Computed values

compound  system  method  remark  ¹⁷O quadrupole coupling C_Q (eQV_zz/h) [MHz]
non-crystalline InGaZnO<sub>4</sub>  O atom (bonded to 2 In and 2 Ga; 2.80 Å from the defect) at an O vacancy (charge 0; the missing O was bonded to 3 In and 1 Ga; nearest metals In at 1.9 Å, In at 2.0 Å, In at 2.5 Å, Ga at 2.5 Å and Ga at 2.9 Å)  LAK on r2SCAN geometries  such values missed their lab check; a learned potential made the glass; the sign means little, as η is near 1  -2.15